PBEsol with spin–orbit coupling + Landauer transport gives C at the Σ5 twist boundary on the (001) plane of bcc W (interstitial solute, areal density 1.0 nm⁻²) (remark: the same calculation in r2SCAN missed its lab check on pure metals' clean boundaries; may not be converged) an increase in resistance-area product over the clean boundary of -0.32 fΩ m², an area-specific resistance of 1.93 fΩ m², a mean electron reflectance of 61.1 % and a conductance per area from the Landauer formula of 0.3170 ×10¹⁵ S/m². PBEsol with spin–orbit coupling + Landauer transport predicts that F at the Σ3 (112)[1-10] symmetric tilt grain boundary in fcc Ir (substituting for Ir, 5.52 solute atoms per nm²) (remark: the same calculation in r2SCAN missed its lab check on pure metals' clean boundaries; may not be converged) has an increase in resistance-area product over the clean boundary of 0.208 fΩ m², an area-specific resistance of 0.810 fΩ m², a mean electron reflectance of 60.6 % and a conductance per area from the Landauer formula of 0.7485 ×10¹⁵ S/m².